crystal	symmetry	method	volume per atom [Å^3/atom]
Ge<sub>2</sub>ZnO<sub>2</sub>BrCl	P-1	r2SCAN+rVV10	18.1
Pd4Pt2Ge3	Amm2	r2SCAN+SOC	15.2
Ni7In3	C2/m	r2SCAN	13.1
Hf3SnTe4	I4mm	rVV10	27.4